DFT results

compound & symmetry & system & theory & calculated E$_{gap}$ [eV] \\
\hline
Cs$_{2}$BeO$_{2}$ & C2/m & - & HSEsol & 3.6 \\
NbNi$_{8}$ & I4/mmm & (100) slab, 3.7 Å thick film & hybrid DFT (HSE06) & 0.0 \\
Na$_{2}$HfI$_{6}$ & R-3 & two-dimensional crystal, number of layers: 1 & GW (G0W0 from r²SCAN) & 5.1 \\
NaCd2InS4 & I-42m & - & hybrid DFT (HSE06) & 2.5 \\